Calculations on Hf at the Ge position neighboring Si at the Ge position (HfGe–SiGe) in quartz-type germanium oxide (charge +1, spin 1/2, about C1 symmetry, nucleus: O with 1 Ge at 1.74 Å and 1 Hf at 1.91 Å, 3.1 Å from the atom with the most spin) with HSE06 (remark: HSE06, which gave the structure, may spread the hole too far) yield an integrated p spin density inside the atomic PAW sphere of 0.046 electrons.
With r²SCAN molecular dynamics, we obtain for the recoil ejection of H from the surface of initially bare Si(100), with buckled dimers (p(2×2)), then modified (added HBr: 5.1 per nm²) (kick along the outward normal to the H atom, which has 1 H-Si bond to the surface and lies 1.07 Å below the highest atom, 1.18 nm² cell at 0 K, one trajectory after a recoil of 3.932 eV) a force on hydrogen directed back towards the surface at 2.04 fs of 2.69 eV/Å, a force on hydrogen directed back towards the surface at 4.53 fs of 2.78 eV/Å, a force on hydrogen directed back towards the surface at 8.01 fs of 1.30 eV/Å, a force on hydrogen directed back towards the surface at 14.46 fs of 0.59 eV/Å, a force on hydrogen directed back towards the surface at 54.9 fs of -0.18 eV/Å and a force on hydrogen directed back towards the surface at 72.96 fs of -0.05 eV/Å.
With PBEsol on HSE06 geometries, we obtain for Se at the P position neighboring an In vacancy (SeP–VIn) in zinc-blende indium(III) phosphide (charge -1, spin 1/2, about Cs symmetry, nucleus: In with 4 P at 2.53 to 2.60 Å, 6.39 Å from the atom with the most spin, mean of 2 alike) a net unpaired spin inside the atomic Voronoi polyhedron of 0.009 electrons.
With r²SCAN on r²SCAN+rVV10 geometries, we obtain for reacted Si2H6 (split into 2 × SiH (on Pt) and 4 × H (on Pt)) on bare Pt(111) (coverage 0.94 per nm²) (remark: other products may be lower) a work function with the adsorbate present of 4.89 eV.